Q: What does PET-OMAD-S (machine-learned potential) give for W3TaO8 (space group Pmmm) (-2.25% biaxial strain in the (100) plane)?
A: The strain energy per atom is 18.77 meV per atom and the direction-averaged in-plane stress σip (positive for tension) is -11.84 GPa.